| Compound | Symmetry | System | Method | Remark | Density of states N(E) averaged over approximately E$_{F}$ ± 0.4 eV [states/eV per atom] |
|---|---|---|---|---|---|
| L12 TaRh$_{3}$ | - | Al incorporated on the Rh sublattice, doped with 3.7% aluminum | MS-PBEl | - | 0.480 |
| YNb$_{2}$Al$_{4}$ | I4/mmm | neutral Y antisite on the Al site, 28 atoms per supercell | PBEsol | doubtful: the average over energy may be far from the value at the Fermi level itself, and can even change the other way | 0.594 |